| Formula | Space group | Case | Theory | Remark | Result |
|---|---|---|---|---|---|
| hexagonal La2O3 | - | titanium dopant on a lanthanum site | HSE | - | d_min(Ti–O), q = -2 1.94 angstrom; displacement of Ti from the lattice site in charge state -2 0.92 angstrom; d_min(Ti–O), q = -4 1.98 angstrom; displacement of Ti from the lattice site in charge state -4 0.45 angstrom; d_min(Ti–O), q = -5 1.97 angstrom; displacement of Ti from the lattice site in charge state -5 0.48 angstrom |
| ZrO2 | Pca21 | Ti on Zr's site | r²SCAN | - | d_min(Ti–O), q = -1 2.00 angstrom; displacement of Ti from the lattice site in charge state -1 0.08 angstrom; d_min(Ti–O), q = -2 2.13 angstrom; displacement of Ti from the lattice site in charge state -2 0.09 angstrom |
| Y3Al5O12 garnet | - | titanium at an interstitial site | DD-RSH-CAM | - | d_min(Ti–O), q = +4 1.79 angstrom; d_min(Ti–O), q = +3 1.79 angstrom; d_min(Ti–O), q = +2 1.95 angstrom; d_min(Ti–O), q = 0 2.11 angstrom; d_min(Ti–O), q = -1 2.12 angstrom; d_min(Ti–O), q = -2 2.14 angstrom |
| ordered Hf0.5Zr0.5O2 | P2_1, monoclinic | titanium at an interstitial site, alloy with ordered site occupancies | DD-RSH-CAM | this charge state isn't settled | d_min(Ti–O), q = +4 1.87 angstrom; d_min(Ti–O), q = +3 1.92 angstrom; d_min(Ti–O), q = +2 1.94 angstrom; d_min(Ti–O), q = +1 1.95 angstrom; d_min(Ti–O), q = 0 2.03 angstrom |
| ferroelectric LiTaO3 | - | titanium dopant on a tantalum site | DD-RSH-CAM | this charge state isn't settled | d_min(Ti–O), q = +3 1.76 angstrom; displacement of Ti from the lattice site in charge state +3 0.61 angstrom; d_min(Ti–O), q = +2 1.78 angstrom; displacement of Ti from the lattice site in charge state +2 0.42 angstrom; d_min(Ti–O), q = -1 1.85 angstrom; displacement of Ti from the lattice site in charge state -1 0.05 angstrom |
| cuprite (Cu2O) | - | titanium at an interstitial site | DD-RSH-CAM | this charge state isn't settled | d_min(Ti–O), q = +3 1.97 angstrom |
| bixbyite In2O3 | Ia-3, cubic | titanium dopant on an indium site, Wyckoff position 24d, coordinated by 6 O at an average distance of 2.19 Å | r²SCAN | this charge state isn't settled | d_min(Ti–O), q = +1 1.95 angstrom; displacement of Ti from the lattice site in charge state +1 0.02 angstrom |